First-principles data

According to GGA-PBEsol, (Li, Sc)-codoped ZnO in the rocksalt structure (25% and 25% of cation sites, respectively) (stress-free, one quasi-random Zn24Li12Sc12O48 cell) (remark: the same calculation in r2SCAN+rVV10 missed its lab check) has a ΔE relative to wurtzite of -82.5 meV per formula unit. According to r²SCAN+rVV10, La-doped zinc-blende Al0.67Sc0.33N (8.33% of cations replaced) (stress-free, one quasi-random Al28Sc16La4N48 cell) (remark: not checked against measurements) has a ΔE relative to wurtzite of 120.6 meV per formula unit.